Simulation summary

crystal & symmetry & case & method & result & lab value \\
\hline
sodium carbide NaC & I4_1/acd & - & r²SCAN & a-axis length 6.712 angstrom; lattice constant c 12.49 angstrom; crystallographic density Dx 1.652 g/cm3; nearest-neighbor distance averaged over all atoms 1.925 angstrom; minimum distance from Na to any other atom 2.595 angstrom & a = 6.756, c = 12.688 Å (tetragonal), density = 1.575 g/cm³ (288 K) \\
Ca4H6BrCl & C2/m & uniaxial strain ε = -1.5% along [010] & HSE & a-axis length 15.09 angstrom; b 3.821 angstrom; lattice constant c 6.778 angstrom; crystallographic density Dx 2.674 g/cm3; nearest-neighbor distance averaged over all atoms 2.403 angstrom; smallest first-neighbour distance of chlorine 3.030 angstrom & - \\
SiH2Br2 & C2/c & under 2 GPa & HSE06+D3 & a-axis length 12.93 angstrom; b 4.327 angstrom; lattice constant c 15.00 angstrom; crystallographic density Dx 3.213 g/cm3; nearest-neighbor distance averaged over all atoms 1.761 angstrom; smallest first-neighbour distance of bromine 2.205 angstrom & - \\
ordered BaIn2.5Al1.5 & P-4m2 & (001) plane strained biaxially by +1.5% & r²SCAN & a-axis length 4.913 angstrom; lattice constant c 11.62 angstrom; crystallographic density Dx 5.505 g/cm3; nearest-neighbor distance averaged over all atoms 2.996 angstrom; smallest first-neighbour distance of aluminum 2.730 angstrom; distance from aluminum to the furthest atom in its first coordination sphere 2.824 angstrom & - \\